{"compound": "Lu3Hf/amorphous ZrO2 interface", "method": "r2SCAN", "remark": "a learned potential made the glass", "vacuum work function of the electrode cleaved from the insulator [eV]": 3.206, "W_sep (unrelaxed) [J m⁻²]": 4.705}